DFT results

KNaCdTe2 in I-4m2 by LDA => harmonic average of the effective mass of holes over crystal directions 0.224 mₑ, arithmetic mean of the Voigt and Reuss shear moduli 8.05 GPa, aggregate Young's modulus Y (VRH) 21.92 GPa, elastic stiffness c11 47.49 GPa, elastic stiffness c12 13.79 GPa
LiB in P63/mmc by PET-OMat-S (machine-learned potential) => lowest zone-centre optic mode frequency (negative when imaginary) 137.2 1/cm
TiRuPtAl in P4mm by OFR2 => density of states within about 0.2 eV of the Fermi energy 0.433 states/eV per atom, mean Fermi speed 3.355 10⁵ m/s
ordered Ta0.5Nb0.5Co3 in Fm-3m by HSE06 => VRH Poisson's ratio 0.247, longitudinal acoustic velocity (polycrystalline average) 6.630 km s⁻¹, transverse sound velocity vt of the polycrystalline aggregate 3.840 km s⁻¹, Debye temperature from elastic constants 562.1 K